First-principles data

hybrid DFT (HSE06) predicts that interstitial Ni in In4AsP3 (space group P-43m) (an ordered alloy) has a r_min(Ni–P), charge state q = +1 of 2.33 angstrom and a r_min(Ni–P), charge state q = 0 of 2.30 angstrom.
DD-RSH-CAM gives Ni(Al) in ordered Ga0.75Al0.25P (space group P-43m, cubic) (ordered phase of the alloy) a r_min(Ni–P), charge state q = 0 of 2.36 angstrom, an off-center distance of the Ni dopant, charge state 0 of 0.07 angstrom, a r_min(Ni–P), charge state q = -1 of 2.36 angstrom and an off-center distance of the Ni dopant, charge state -1 of 0.10 angstrom.